DFT results

Task: estimate the HSE06 hybrid DFT result for KNaSr2Cl6 (R3) (uniaxial [11-20] strain of +1.5%).
Answer: lattice parameter a 7.449 Å, unit cell dimension c 19.63 Å, mass density 2.352 g cm⁻³, average nearest-neighbor distance 2.898 Å, minimum distance from Sr to its nearest neighbors 2.868 Å and maximum first-shell bond length around strontium 2.944 Å

Q: What does r2SCAN meta-GGA give for Zr10CrW (P-1) (+1.6% biaxial strain in the (001) plane)?
A: The lattice parameter a is 5.881 Å, the lattice parameter b is 6.894 Å, the unit cell dimension c is 7.624 Å, the mass density is 7.263 g cm⁻³, the average nearest-neighbor distance is 2.847 Å and the minimum distance from Zr to its nearest neighbors is 2.741 Å.

Q: What does r²SCAN+rVV10 give for PtTaF6 (C2/m) (remark: doubtful: two programs disagree under rev-vdW-DF2)?
A: The lattice parameter a is 8.089 Å.

Task: estimate the r²SCAN+D3(BJ) result for MoReS4 (P-3m1).
Answer: lattice parameter a 3.188 Å, unit cell dimension c 24.23 Å, mass density 6.392 g cm⁻³ and average nearest-neighbor distance 2.394 Å

Q: What does r2SCAN meta-GGA give for Cu6ZnO8 (Fm-3m)?
A: The lattice parameter a is 9.024 Å, the mass density is 5.195 g cm⁻³, the average nearest-neighbor distance is 1.905 Å, the minimum distance from Cu to its nearest neighbors is 1.883 Å and the maximum first-shell bond length around copper is 1.883 Å.

Q: What does HSE06+D3 give for C4F6 (R-3m) (pressure: 3 GPa)?
A: The lattice parameter a is 7.214 Å, the unit cell dimension c is 7.684 Å, the mass density is 2.331 g cm⁻³, the average nearest-neighbor distance is 1.309 Å, the minimum distance from F to its nearest neighbors is 1.340 Å and the maximum first-shell bond length around fluorine is 1.340 Å.

Q: What does DFT (PBEsol) give for Mn3CuAl4 (Pmmm)?
A: The lattice parameter a is 2.849 Å, the lattice parameter b is 4.176 Å, the unit cell dimension c is 8.367 Å, the mass density is 5.609 g cm⁻³, the average nearest-neighbor distance is 2.521 Å and the minimum distance from Cu to its nearest neighbors is 2.528 Å.

Q: What does r2SCAN meta-GGA give for Sn2Pb2SSe3 (P3m1) (pressure: 4.5 GPa)?
A: The lattice parameter a is 4.923 Å, the unit cell dimension c is 11.84 Å, the mass density is 6.154 g cm⁻³, the average nearest-neighbor distance is 2.842 Å, the minimum distance from Pb to its nearest neighbors is 2.843 Å and the maximum first-shell bond length around lead is 3.037 Å.

Q: What does r2SCAN meta-GGA give for Ge5Si4C (Imm2) (at 5 GPa)?
A: The lattice parameter a is 3.698 Å, the lattice parameter b is 3.743 Å, the unit cell dimension c is 26.42 Å, the mass density is 4.428 g cm⁻³, the average nearest-neighbor distance is 2.251 Å and the minimum distance from Ge to its nearest neighbors is 2.148 Å.

Task: estimate the DFT (PBEsol) result for Mn2Fe3Ni2 (I4mm) (remark: doubtful).
Answer: lattice parameter a 2.435 Å, unit cell dimension c 24.60 Å, mass density 8.988 g cm⁻³ and average nearest-neighbor distance 2.425 Å

Task: estimate the r2SCAN meta-GGA result for Sc4Fe (I4/m) (uniaxial [001] strain of -1.5%).
Answer: lattice parameter a 8.148 Å, unit cell dimension c 3.146 Å, mass density 3.748 g cm⁻³, average nearest-neighbor distance 2.672 Å, minimum distance from Fe to its nearest neighbors 2.672 Å and maximum first-shell bond length around iron 2.672 Å

Q: What does r2SCAN meta-GGA give for Th3P4-type La3Te4?
A: The lattice parameter a is 9.716 Å, the mass density is 6.715 g cm⁻³, the average nearest-neighbor distance is 3.276 Å, the minimum distance from Te to its nearest neighbors is 3.276 Å and the maximum first-shell bond length around tellurium is 3.700 Å.
Experiment gives it a = 9.621 Å (Th3P4 type).